Re2SbO6 (C2/c) | r²SCAN | plasma frequency 2.49 eV | rms Fermi velocity 3.50 ×10⁵ m/s | resistivity times mean free path 29.8 ×10⁻¹⁶ Ω m² | lowest plasma frequency 0.64 eV | highest plasma frequency 3.05 eV | resistivity times mean free path along best axis 18.6 ×10⁻¹⁶ Ω m²
HfZr$_{2}$Sn$_{2}$ (P4/mbm) | r²SCAN | mean Bader basin volume (Hf) 21.1 Å³ | mean Bader basin volume (Zr) 17.5 Å³ | mean Bader basin volume (Sn) 28.3 Å³
ScFeZn (Imma) | r²SCAN | bulk modulus 96 GPa
Sc3NiRu2In3 (P-62m) | r²SCAN | mean interband ε2 from 800 to 2500 nm 46
SrAgAuSn$_{2}$ (I$\bar{4}$m2) | r²SCAN | permittivity at 633 nm (ε1) 5.1 | permittivity at 633 nm (ε2) 12
Rb3AcBi2Se6 (C2/m) | r²SCAN shifted to the HSE06 gap + spin-orbit coupling | refractive index at 589 nm (perpendicular to the ab plane) 3.01 | refractive index at 589 nm (along b) 3.57 | refractive index at 589 nm (along a) 3.59
BaRu$_{2}$Ge$_{2}$B (P4/mmm) | r²SCAN | electrons per atom (filled shells, Ge 4p) 2.9 | band centre from the Fermi level (filled shells, Ge 4p) -3.19 eV | electrons per atom (filled shells, B 2p) 2.2 | band centre from the Fermi level (filled shells, B 2p) -4.28 eV
BaSrIrGe (R3m) | r²SCAN+rVV10 | permittivity at 633 nm (ε1) 0.12 | permittivity at 633 nm (ε2) 9.0